{"compound": "P63/mmc Dy(10-11) on Pm-3m KHgF3(110)", "method": "r2SCAN+rVV10", "minimum interfacial distance [Å]": 2.05, "interface dipole potential [eV]": -1.61}